ordered Mg0.75Cd0.25S [P-43m, no. 215] / PET-OMat-S (machine-learned potential) / ΔEf: -1.23 eV atom⁻¹
Cu2ZnTiTe4 [Aem2] / MACE-MPA-0 (machine-learned potential) / bulk modulus: 42 GPa
Co4NiTi [F-43m, no. 216] / r2SCAN meta-GGA (remark: doubtful) / bulk modulus: 193 GPa
Cu4NiSn [C2, no. 5] / TM (remark: doubtful: it includes the strain energy of another functional's geometry) / ΔEf: -0.04 eV atom⁻¹
NaAu3MnTe4 [P-43m] / DFT (PBEsol) / atomic volume: 29.3 Å^3/atom
Ni7Ti [P-6m2, no. 187], in the unit cell of VNi7 / DFT (PBEsol) / computed bandgap: 0.00 eV
In2B3As3Sb2 [Imm2] / DFT (PBEsol) / atomic volume: 20.6 Å^3/atom
C6H4ClNO [P21, no. 4], -1% isotropic strain within the (100) plane / rVV10 (remark: doubtful) / directional harmonic mean hole mass ⟨1/mh*⟩⁻¹: 2.128 m₀
Co2IrSi4W2 [P3m1, no. 156] / PET-OMat-S (machine-learned potential) / atomic volume: 14.9 Å^3/atom
Nb7Co6 [R-3m] / PET-OMAD-S (machine-learned potential) / atomic volume: 13.8 Å^3/atom
Mg2O6SbY [R3, no. 146], in the unit cell of Mg2YBiO6 / DFT-LDA / electron effective mass m*: 0.42 m₀
Ag3HfZr2 [I4/mmm, no. 139] / r2SCAN meta-GGA / ΔEf: 0.03 eV atom⁻¹
C2H6Zn [P21/c, no. 14] / CAM-B3LYP / computed bandgap: 8.45 eV
C6H4FNO2 [P-1, no. 2], under an applied pressure of 1.5 GPa / r²SCAN+D3(BJ) / electron effective mass m*: 1.76 m₀
CrPt4 [P-1], -3.6% biaxial strain in the (100) plane / MGGAC / near-Fermi-level density of states (DOS, window half-width ≈ 0.4 eV): 1.021 states/eV per atom / largest atomic spin magnetic moment: 3.116 μ_B
MgPRb [P4/nmm, no. 129] / HSE06 hybrid DFT / C33: 31.67 GPa / C44: 14.03 GPa / ν_VRH: 0.209 / vL (polycrystal): 4.286 km/s / polycrystalline shear wave velocity: 2.599 km/s / θD from elastic constants: 285.8 K
CsI6Ta [C2/m, no. 12] / mBEEF / atomic volume: 51.9 Å^3/atom
Co3Fe4Ni [I4/mmm, no. 139] / SOGGA11 (remark: doubtful: it includes the strain energy of another functional's geometry) / ΔEf: 0.06 eV atom⁻¹
Al2Au3Ca2Pd [P3m1, no. 156] / HSE06 hybrid DFT / near-Fermi-level density of states (DOS, window half-width ≈ 0.2 eV): 0.416 states/eV per atom
VReSe2Te2 [P-6m2] / DFT-LDA / near-Fermi-level density of states (DOS, window half-width ≈ 0.2 eV): 0.729 states/eV per atom / DOS spin polarization near EF: -15.05 % / largest atomic spin magnetic moment: 0.647 μ_B
Cs2BaGe2Te4 [C2/m] / MACE-MPA-0+D3(BJ) (machine-learned potential) / atomic volume: 38.6 Å^3/atom
Co2FeMnNi [Fmm2, no. 42], -2.4% isotropic strain within the (001) plane / vdW-DF2 / near-Fermi-level density of states (DOS, window half-width ≈ 0.2 eV): 1.517 states/eV per atom / DOS spin polarization near EF: -21.49 % / largest atomic spin magnetic moment: 2.028 μ_B
Cd2ZnS2Se [P3m1], at 3 GPa / GW (G0W0 from LDA) / computed lowest direct band-gap energy E_dir: 1.190 eV
Al4In2N3Sb3 [P3m1, no. 156] / rSCAN / near-Fermi-level density of states (DOS, window half-width ≈ 0.4 eV): 0.327 states/eV per atom